r²SCAN+rVV10 predicts that a shorted capacitor of polar (Pca21) Hf0.5Zr0.5O2 (001) between O-ended RuO2(100) electrodes (8 cation planes thick, ordered alloy, rutile RuO2 strained to fit the film, abrupt single-domain model, polarization counted from cubic fluorite, with 1/2 H added for each outermost cation at its top interface, polarized toward the top interface, at the interface that the polarization points away from) (remark: not checked against measurements; an electrode reconstructed; the film reconstructed here) has an areal density of contacts between hafnium in the film and ruthenium in the electrode of 6.3 per nm², a shortest Hf(film)–Ru(electrode) distance of 3.06 Å and a mean contact distance between the film's hafnium and the electrode's ruthenium atoms of 3.21 Å.